Calculated properties

Compound & Case & Method & Remark & log10 of the attempt frequency for reaction from the adsorbed state in s⁻¹ at 250 °C & Base-10 logarithm of the unimolecular rate constant from the adsorbed state in s⁻¹ at 250 °C \\
\hline
methylated amorphous SiO2 with 2.8 × 10¹⁴ Si-CH3/cm² and 1.4 × 10¹⁴ OH/cm² (SiOCH model) & reaction O-H* + Ru(cymene)(chd) → O-Ru(chd)(cymene·H)* (Ru(cymene)(chd) = (1,3-cyclohexadiene)(p-cymene)ruthenium), in-plane cell area 1.45 nm², pressure of the gas 10 Pa & transition-state theory on r²SCAN+rVV10 & this method missed its lab check on sticking probabilities; a lower path may exist; one patch of a glass that a learned potential made; the slab may have a lower form; with estimated vibrations & 12.0 & -3.3 \\